Formula	Symmetry	Method	Result
BiCoO6Y	P-1, triclinic	r²SCAN+U+rVV10	total magnetic moment per atom 0.1 μ_B/atom
Cd<sub>3</sub>HgTl<sub>2</sub>Te<sub>5</sub>	Cm, #8	r²SCAN+rVV10, Reuss's bound at 300 K	bulk modulus in the Reuss approximation at T = 300 K from the r2SCAN meta-GGA 33.9 GPa
Fe<sub>3</sub>CoCs<sub>3</sub>O<sub>8</sub>	P3m1, #156	HSE06	calculated energy band gap 2.6 eV
MoSiO<sub>5</sub>	Cc, #9	r²SCAN+rVV10	ρ 3.75 g/cc; decomposition energy (negative if stable) 41 meV atom⁻¹; E<sub>coh</sub> 6.04 eV atom⁻¹